Calculated properties

crystal	space group	case	functional	remark	result
stannite Cu2CdSnSe4	-	point defect Sb(Sn)	hybrid DFT (HSE06)	-	E(+1/0) - E_VBM 0.53 eV; E_CBM - E(+1/0) 0.08 eV
CaIr2In3	Cmcm	193Ir Mössbauer spectrum	DFT (r2SCAN)	-	Mössbauer quadrupole splitting of iridium -2.86 mm/s; electric field gradient Vzz at Ir -18.4 ×10²¹ V/m²; η of the EFG at Ir 0.18
Fd-3m HfW2(111) on R3m Sb2TeSe2(0001)	-	-	r²SCAN+rVV10	-	interface dipole potential step ΔV -0.97 eV
ZrO2	No. 137	point defect W(i), in the growth that favours it most	r²SCAN with HSE06 band edges	further charges may be stable	defect formation energy with EF halfway between the VBM and CBM 2.88 eV